Relaxed structures from a DFT study of CO adsorbed on GaN(0001), with three F for every four top Ga atoms

They can include metastable forms and reference structures, such as a clean host or a free molecule. Learned potentials proposed many of the starting structures, and made any amorphous part.

A slab (CF9Ga48H9N48O), relaxed in r2SCAN+rVV10 with the first 57 atoms held:
116
Lattice="11.0056 0 0 -5.5028 9.5311 0 0 0 28" pbc="T T F"
H 1.827 0.012 5
H -0.903 1.589 5
H 1.827 3.165 5
H 7.33 3.189 5
H 4.599 4.766 5
H 7.33 6.342 5
H 1.827 6.366 5
H -0.903 7.943 5
H 1.827 9.519 5
N 7.339 0.003 6.02
N 4.586 1.589 5.953
N 10.085 1.589 6.02
N 1.836 3.18 6.02
N 7.339 3.174 6.02
N -0.917 4.766 5.953
N 4.582 4.766 6.02
N -3.667 6.357 6.02
N 1.836 6.351 6.02
N -0.921 7.943 6.02
N 4.586 7.943 5.953
N -3.667 9.528 6.02
Ga 3.708 0.068 6.603
Ga 0.917 1.589 6.64
Ga 6.341 1.589 6.603
Ga 3.708 3.109 6.603
Ga -1.795 3.245 6.603
Ga 0.839 4.766 6.603
Ga 6.42 4.766 6.64
Ga -1.795 6.286 6.603
Ga 3.708 6.422 6.603
Ga 0.917 7.943 6.64
Ga 6.341 7.943 6.603
Ga 3.708 9.463 6.603
N 3.668 0 8.559
N 9.171 0 8.559
N 0.917 1.589 8.559
N 6.42 1.589 8.559
N -1.834 3.177 8.559
N 3.668 3.177 8.559
N 0.917 4.766 8.559
N 6.42 4.766 8.559
N -1.834 6.354 8.559
N 3.668 6.354 8.559
N -4.586 7.943 8.559
N 0.917 7.943 8.559
Ga 1.834 0 9.197
Ga 7.337 0 9.197
Ga -0.917 1.589 9.197
Ga 4.586 1.589 9.197
Ga 1.834 3.177 9.197
Ga 7.337 3.177 9.197
Ga -0.917 4.766 9.197
Ga 4.586 4.766 9.197
Ga -3.668 6.354 9.197
Ga 1.834 6.354 9.197
Ga -0.917 7.943 9.197
Ga 4.586 7.943 9.197
N 4.607 1.601 11.109
N 1.822 3.145 11.113
N -0.939 4.754 11.11
N 4.584 4.789 11.128
N 1.838 6.357 11.15
N 7.318 6.368 11.128
N -0.883 7.937 11.113
N -3.673 9.53 11.15
N -0.911 1.591 11.18
N 7.337 3.178 11.152
N 4.587 7.942 11.186
N 1.829 9.527 11.18
Ga 3.695 0.002 11.705
Ga 3.666 3.185 11.707
Ga 0.902 4.744 11.705
Ga -1.84 6.36 11.708
Ga 9.17 0.002 11.839
Ga 0.927 1.576 11.848
Ga 6.414 1.598 11.822
Ga -1.84 3.187 11.822
Ga 6.415 4.774 11.783
Ga 3.66 6.35 11.847
Ga -4.577 7.948 11.847
Ga 0.923 7.927 11.848
N 3.783 0.007 13.589
N 3.654 3.193 13.598
N 0.855 4.67 13.588
N -1.841 6.374 13.6
N 6.401 4.798 13.706
N 9.165 0.011 13.807
N 6.389 1.625 13.802
N -1.851 3.223 13.802
N 3.629 6.325 13.84
N -4.54 7.964 13.841
N 0.965 1.559 13.853
N 0.918 7.886 13.854
Ga 4.505 1.643 14.299
Ga 1.89 3.212 14.318
Ga -0.922 4.862 14.298
Ga -0.976 7.912 14.319
Ga 7.314 0 14.415
Ga -0.906 1.609 14.415
Ga 7.301 3.24 14.408
Ga 4.57 4.701 14.367
Ga 1.734 6.163 14.422
Ga -3.607 6.336 14.368
Ga 4.59 7.936 14.427
Ga -3.452 9.524 14.422
F 3.104 1.439 15.647
F -0.048 5.968 15.649
F 2.348 4.559 15.663
F -2.368 8.191 15.665
F 5.099 3.705 15.83
F -3.019 5.386 15.836
F 7.08 0.178 16.166
F -0.942 1.901 16.166
F 4.67 7.797 16.184
C 7.472 2.945 16.502
O 7.504 2.889 17.617

A slab (CF9Ga48H9N48O), relaxed in r2SCAN+rVV10 with the first 57 atoms held:
116
Lattice="11.0056 0 0 -5.5028 9.5311 0 0 0 28" pbc="T T F"
H 1.827 0.012 5
H -0.903 1.589 5
H 1.827 3.165 5
H 7.33 3.189 5
H 4.599 4.766 5
H 7.33 6.342 5
H 1.827 6.366 5
H -0.903 7.943 5
H 1.827 9.519 5
N 7.339 0.003 6.02
N 4.586 1.589 5.953
N 10.085 1.589 6.02
N 1.836 3.18 6.02
N 7.339 3.174 6.02
N -0.917 4.766 5.953
N 4.582 4.766 6.02
N -3.667 6.357 6.02
N 1.836 6.351 6.02
N -0.921 7.943 6.02
N 4.586 7.943 5.953
N -3.667 9.528 6.02
Ga 3.708 0.068 6.603
Ga 0.917 1.589 6.64
Ga 6.341 1.589 6.603
Ga 3.708 3.109 6.603
Ga -1.795 3.245 6.603
Ga 0.839 4.766 6.603
Ga 6.42 4.766 6.64
Ga -1.795 6.286 6.603
Ga 3.708 6.422 6.603
Ga 0.917 7.943 6.64
Ga 6.341 7.943 6.603
Ga 3.708 9.463 6.603
N 3.668 0 8.559
N 9.171 0 8.559
N 0.917 1.589 8.559
N 6.42 1.589 8.559
N -1.834 3.177 8.559
N 3.668 3.177 8.559
N 0.917 4.766 8.559
N 6.42 4.766 8.559
N -1.834 6.354 8.559
N 3.668 6.354 8.559
N -4.586 7.943 8.559
N 0.917 7.943 8.559
Ga 1.834 0 9.197
Ga 7.337 0 9.197
Ga -0.917 1.589 9.197
Ga 4.586 1.589 9.197
Ga 1.834 3.177 9.197
Ga 7.337 3.177 9.197
Ga -0.917 4.766 9.197
Ga 4.586 4.766 9.197
Ga -3.668 6.354 9.197
Ga 1.834 6.354 9.197
Ga -0.917 7.943 9.197
Ga 4.586 7.943 9.197
N 7.359 0.006 11.128
N 7.359 3.171 11.128
N 4.588 4.741 11.107
N 1.812 6.332 11.114
N 7.315 6.377 11.113
N -0.914 7.967 11.108
N -0.916 1.589 11.184
N 4.584 1.589 11.154
N 1.833 3.181 11.18
N -0.918 4.761 11.152
N 4.585 7.947 11.152
N -3.669 9.528 11.181
Ga 6.429 4.764 11.713
Ga 3.658 6.331 11.705
Ga -1.846 6.377 11.704
Ga 0.926 7.946 11.715
Ga 3.68 0 11.822
Ga 0.92 1.589 11.845
Ga 6.43 1.589 11.777
Ga -1.833 3.187 11.847
Ga 3.68 3.177 11.822
Ga 0.9 4.769 11.843
Ga 6.403 7.94 11.842
Ga 3.67 9.521 11.847
N 6.441 4.771 13.602
N 3.618 6.25 13.589
N -1.887 6.456 13.588
N 0.938 7.941 13.606
N 6.458 1.589 13.702
N 0.931 1.589 13.811
N -1.84 3.225 13.841
N 3.716 3.186 13.801
N 6.371 7.916 13.849
N -1.786 9.522 13.802
N 3.665 9.482 13.84
N 0.868 4.793 13.851
Ga 4.673 4.808 14.303
Ga 7.339 6.289 14.319
Ga 1.838 6.42 14.32
Ga -0.833 7.896 14.298
Ga 4.659 1.59 14.405
Ga 10.081 1.588 14.43
Ga 1.847 3.199 14.415
Ga 7.289 3.222 14.367
Ga -1.033 4.948 14.42
Ga 4.472 7.759 14.421
Ga -3.657 9.51 14.414
Ga 1.789 9.489 14.37
F 5.199 6.126 15.648
F -0.31 6.588 15.649
F -2.728 5.219 15.663
F 2.779 7.484 15.665
F 6.158 3.263 15.828
F 0.691 9.465 15.847
F 9.919 1.591 16.187
F 2.119 3.317 16.166
F -3.388 9.388 16.165
C 4.323 1.583 16.499
O 4.257 1.581 17.614

A slab (CF9Ga48H9N48O), relaxed in r2SCAN+rVV10 with the first 57 atoms held:
116
Lattice="11.0056 0 0 -5.5028 9.5311 0 0 0 28" pbc="T T F"
H 1.827 0.012 5
H -0.903 1.589 5
H 1.827 3.165 5
H 7.33 3.189 5
H 4.599 4.766 5
H 7.33 6.342 5
H 1.827 6.366 5
H -0.903 7.943 5
H 1.827 9.519 5
N 7.339 0.003 6.02
N 4.586 1.589 5.953
N 10.085 1.589 6.02
N 1.836 3.18 6.02
N 7.339 3.174 6.02
N -0.917 4.766 5.953
N 4.582 4.766 6.02
N -3.667 6.357 6.02
N 1.836 6.351 6.02
N -0.921 7.943 6.02
N 4.586 7.943 5.953
N -3.667 9.528 6.02
Ga 3.708 0.068 6.603
Ga 0.917 1.589 6.64
Ga 6.341 1.589 6.603
Ga 3.708 3.109 6.603
Ga -1.795 3.245 6.603
Ga 0.839 4.766 6.603
Ga 6.42 4.766 6.64
Ga -1.795 6.286 6.603
Ga 3.708 6.422 6.603
Ga 0.917 7.943 6.64
Ga 6.341 7.943 6.603
Ga 3.708 9.463 6.603
N 3.668 0 8.559
N 9.171 0 8.559
N 0.917 1.589 8.559
N 6.42 1.589 8.559
N -1.834 3.177 8.559
N 3.668 3.177 8.559
N 0.917 4.766 8.559
N 6.42 4.766 8.559
N -1.834 6.354 8.559
N 3.668 6.354 8.559
N -4.586 7.943 8.559
N 0.917 7.943 8.559
Ga 1.834 0 9.197
Ga 7.337 0 9.197
Ga -0.917 1.589 9.197
Ga 4.586 1.589 9.197
Ga 1.834 3.177 9.197
Ga 7.337 3.177 9.197
Ga -0.917 4.766 9.197
Ga 4.586 4.766 9.197
Ga -3.668 6.354 9.197
Ga 1.834 6.354 9.197
Ga -0.917 7.943 9.197
Ga 4.586 7.943 9.197
N 1.829 0.01 11.142
N 4.599 1.584 11.116
N 1.832 3.143 11.116
N 7.338 3.169 11.148
N -0.943 4.756 11.134
N 4.577 4.789 11.115
N 1.837 6.349 11.147
N -3.667 6.382 11.115
N -0.889 7.94 11.129
N -0.909 1.604 11.196
N 4.572 7.945 11.169
N 1.835 9.517 11.169
Ga 3.678 3.179 11.711
Ga 0.91 4.736 11.71
Ga 6.418 4.789 11.709
Ga 9.172 0.01 11.841
Ga 6.412 1.577 11.8
Ga 9.155 3.189 11.849
Ga -1.834 6.37 11.753
Ga 3.66 6.351 11.838
Ga 0.925 7.921 11.842
Ga -4.59 7.96 11.803
Ga -1.825 9.527 11.759
Ga 0.936 1.58 11.863
N 3.703 3.186 13.605
N 0.879 4.648 13.597
N 6.407 4.839 13.601
N -1.842 6.387 13.68
N -4.588 7.97 13.741
N -1.785 9.517 13.658
N 9.173 0.028 13.805
N 6.397 1.581 13.764
N 3.642 6.316 13.837
N 0.939 7.867 13.83
N 0.976 1.578 13.868
N 9.1 3.237 13.89
Ga 4.535 1.608 14.334
Ga 1.94 3.205 14.337
Ga 7.177 3.247 14.323
Ga 4.62 4.693 14.324
Ga -0.888 4.854 14.308
Ga -3.675 6.367 14.294
Ga 1.754 6.154 14.423
Ga -0.922 7.934 14.366
Ga 4.585 7.94 14.406
Ga 1.828 9.514 14.415
Ga -0.907 1.618 14.463
Ga -3.58 9.494 14.472
F 5.663 3.551 15.635
F 2.47 4.556 15.652
F 0.022 5.897 15.671
F 3.48 1.716 15.833
F 7.499 5.973 16.017
F 7.011 0.055 16.148
F -0.76 1.863 16.201
F 4.695 7.873 16.161
O -1.653 8.258 16.181
C -2.753 8.826 16.231
F -3.246 8.993 17.42
